Calculated properties

Formula  Symmetry  Method  Result
tetragonal CaPdSn  P4/nmm  SevenNet-l3i5 (machine-learned potential)  G_Hill 11.45 GPa; aggregate Young's modulus Y (VRH) 31.37 GPa; elastic constant C11 60.05 GPa; elastic constant C12 20.95 GPa; elastic constant C13 34.68 GPa; elastic constant C33 68.05 GPa
tetragonal MoPdTa4  P4/mmm  EAM (force field)  G_Hill 67.41 GPa; aggregate Young's modulus Y (VRH) 181.3 GPa; elastic constant C11 247.2 GPa; elastic constant C12 164.0 GPa; elastic constant C13 165.8 GPa; elastic constant C33 268.6 GPa
hexagonal ordered CaCuAs0.5Sb0.5  P-6m2  MACE-MPA-0 (machine-learned potential)  G_Hill 34.45 GPa; aggregate Young's modulus Y (VRH) 85.89 GPa; elastic constant C11 128.9 GPa; elastic constant C12 46.55 GPa; elastic constant C13 34.60 GPa; elastic constant C33 60.27 GPa
YSeCl  F-43m  vdW-DF-C09  G_Hill 19.77 GPa; aggregate Young's modulus Y (VRH) 54.23 GPa; elastic constant C11 149.0 GPa; elastic constant C12 31.28 GPa; elastic constant C44 7.48 GPa
tetragonal Mo2PtRh  P4/mmm  PET-MAD-S 1.6 (machine-learned potential)  G_Hill 133.7 GPa; aggregate Young's modulus Y (VRH) 340.3 GPa; elastic constant C11 351.5 GPa; elastic constant C12 212.7 GPa; elastic constant C13 177.4 GPa; elastic constant C33 404.9 GPa
cubic FeMnNbSn  F-43m  LDA  G_Hill 112.4 GPa; aggregate Young's modulus Y (VRH) 291.2 GPa; elastic constant C11 387.9 GPa; elastic constant C12 161.3 GPa; elastic constant C44 111.8 GPa; ν_VRH 0.295
trigonal BaSi2  P-3m1  PET-OMAD-S (machine-learned potential)  G_Hill 33.58 GPa; aggregate Young's modulus Y (VRH) 82.90 GPa; elastic constant C11 105.9 GPa; elastic constant C12 36.41 GPa; elastic constant C13 32.99 GPa; elastic constant C33 65.35 GPa
monoclinic O8SnSr4Ti  C2/m  LDA+U  G_Hill 70.50 GPa; aggregate Young's modulus Y (VRH) 181.2 GPa; ω_max(Γ) of the simulation cell 818.9 cm-1; ν_VRH 0.285; polycrystalline longitudinal elastic wave velocity v_l 6.469 km s⁻¹; isotropic aggregate V_S 3.545 km s⁻¹